Computed values

formula & symmetry & case & theory & remark & surface formation energy [J m⁻²] \\
\hline
triclinic Sn2HgBi2(001) surface & P-1 & 5.7 Å slab & optB86b-vdW & doubtful: it includes the strain energy of another functional's geometry & 0.70 \\
Sc5ZrIn4 & P4/mmm & (110) surface, 7.0 Å film & hybrid DFT (HSE06) & doubtful: it includes the strain energy of another functional's geometry & 1.14 \\